{"formula": "GeO₂", "sg": "Pnma", "xc": "r2SCAN meta-GGA", "theoretical bandgap energy [eV]": 3.31, "observed": "GeO2 (rutile, P42/mnm): optical gap = 5.35 eV (direct-allowed transition)"}
{"formula": "B₅Mo₃Nb", "sg": "Cmcm", "xc": "revTPSS", "theoretical bandgap energy [eV]": 0.00}
{"formula": "CsCuS", "sg": "Cmcm", "xc": "HSE06 hybrid DFT", "theoretical bandgap energy [eV]": 2.68}
{"formula": "Cd2TaNbO7", "sg": "Imma", "xc": "r2SCAN meta-GGA", "theoretical bandgap energy [eV]": 2.60}
{"formula": "As₂HfO₇", "sg": "P2₁2₁2₁", "xc": "HSE06 hybrid DFT", "theoretical bandgap energy [eV]": 6.02}
{"formula": "cubic HfO₂", "xc": "HSE06 hybrid DFT", "theoretical bandgap energy [eV]": 5.41, "observed": "HfO2 (phase not stated): band gap = 5.5 eV"}
{"formula": "cubic BaF₂", "sg": "Fm3̄m", "xc": "HSE06 hybrid DFT", "theoretical bandgap energy [eV]": 8.76, "observed": "band gap = 11.0 eV (cubic fluorite)"}
{"formula": "Cd₂₆CuISe₂₆", "sg": "F4̄3m", "xc": "HSEsol", "theoretical bandgap energy [eV]": 1.11}
{"formula": "Cu₃PSSe₃", "sg": "Cm", "xc": "r2SCAN meta-GGA", "theoretical bandgap energy [eV]": 0.43}
{"formula": "AgGaMg₂Se₄", "sg": "I4̄2m", "xc": "HSEsol", "theoretical bandgap energy [eV]": 2.43}
{"formula": "LaMoN₃", "sg": "R3c", "xc": "HSE06 hybrid DFT", "theoretical bandgap energy [eV]": 1.98}
{"formula": "Ge4TeSe3", "sg": "R3m", "xc": "r²SCANh", "theoretical bandgap energy [eV]": 0.89}